{"formula": "BaPbF4 (barium lead fluoride)", "sg": "P4/mmm", "xc": "GGA-PBE", "remark": "doubtful: it includes the strain energy of another functional's geometry", "energy of mixing from PbF2 and BaF2 in the Fm-3m structure [meV/atom]": 5.462}